Computed values

compound & space group & system & functional & remark & result \\
\hline
MgCd$_2$Hg$_4$Te$_7$ & P1, #1 & Al substitutional on Hg (Al$_\text{Hg}$) (site 2 of 4), 1 of 8 replaced & r²SCAN & - & lattice constant a 4.653 Å; lattice constant b 10.33 Å; lattice constant c 11.29 Å; mean distance from the doped site to its 4 nearest neighbours 2.664 Å; change in volume per atom -0.230 % \\
In$_2$Ga$_2$AlSb$_5$ & I$\bar{4}$m2, #119 & - & PET-OMat-S+D3(BJ) (machine-learned potential) & - & energy of formation -0.05 eV/atom \\
HfRhAl & Pnma & - & r2SCAN+SOC & doubtful: it includes the strain energy of another functional's geometry & energy of formation -0.91 eV/atom \\
Ta$_2$Nb$_4$As$_3$P$_3$ & Cm, #8 & neutral Nb vacancy (V$_\text{Nb}$) (site 4 of 4), supercell size: 36 atoms & r2SCAN+SOC & - & density of states within about 0.4 eV of the Fermi level 0.365 states/eV per atom \\
CaMnRuSi2 & I-4m2 & - & HSE & - & calculated band gap 0.00 eV \\
NaAlPo$_2$ & I4/mcm, #140 & - & HSE & - & calculated smallest direct gap 1.405 eV; hole mass (harmonic mean over directions) 0.183 m_e \\
KB$_2$TaO$_6$ & Pmn2$_1$, #31 & P substitutional on O (P$_\text{O}$) (site 2 of 4), 1 of 24 replaced & r²SCAN & - & net spin moment of the cell 1 μB; largest spin moment on one atom 0.510 μB \\
KPdH (100) surface & Cmcm, #63 & thickness t = 5.4 Å & GGA-PBEsol & - & ionization energy 2.73 eV \\
NiAuIn2 & P-3m1 & - & GGA-PBEsol & - & volume 19.3 Å³/atom \\
Na2ZrCl6 & R-3 & sheet, 2 layers & r2SCAN+D3(BJ) & - & calculated band gap 4.23 eV \\
BaCuO$_6$I & P312, #149 & neutral interstitial Li atom (Li$_\text{i}$), supercell size: 54 atoms & GGA-PBEsol & - & net spin moment of the cell 11 μB; largest spin moment on one atom 0.888 μB \\
Ni2GaP & - & (010) film, about 8 Å thick (on the ordered crystal's own axes), with Sb for the outermost P & r²SCAN & - & density of states within about 0.2 eV of the Fermi level 0.394 states/eV per atom \\